DFT results

According to r²SCAN, MgMnMo<sub>2</sub>N<sub>4</sub> [P-3m1] has a density of states within about 0.4 eV of the Fermi level of 0.269 states/eV per atom, a spin polarisation near the Fermi level of -11.87 % and a largest spin moment on one atom of 2.682 μB.
According to PBE+D3(BJ), a 2D form of MoNbSe<sub>4</sub> [Cm] (1 layer) has a cleavage energy of 0.64 J/m².
At the PET-OMAD-S+D3(BJ) (machine-learned potential) level, a 2D form of S<sub>3</sub>Sb<sub>2</sub> [Pnma] (1 layer) shows a formation energy of -0.22 eV per atom.
At the PBE+D3(BJ) level, Nb<sub>Ti</sub> in ordered Hf<sub>0.5</sub>Ti<sub>0.5</sub>Cl<sub>4</sub> [P2] (1 in 4) shows a lattice constant a of 6.086 Å, a lattice constant b of 7.354 Å, a lattice constant c of 6.250 Å, a mean distance from the doped site to its 6 nearest neighbours of 2.436 Å and a change in volume per atom of 0.683 %.
As measured, AlN (phase not stated) has an electron affinity of 1.9 eV (clean surface, approximate). At the r²SCAN level, the (001) B1 AlN surface (6.1 Å film) shows an electron affinity of 1.33 eV.
According to PET-OMat-S (machine-learned potential), neutral V<sub>N</sub> (site 2 of 2) in β-N<sub>4</sub>Si<sub>3</sub> (28-atom cell, Si-rich) has a formation energy of 2.69 eV.
According to GGA-PBE, Pd<sub>Ni</sub> (site 2 of 3) in BFeNi [Amm2] (1 in 8) has a substitution energy of 0.74 eV.
At the LDA level, neutral Cd<sub>Zn</sub> in ordered Cd<sub>0.25</sub>Zn<sub>0.75</sub>S [P-43m] (32-atom cell, from the pure elements) (remark: doubtful: it includes the strain energy of another functional's geometry) shows a formation energy of 0.09 eV.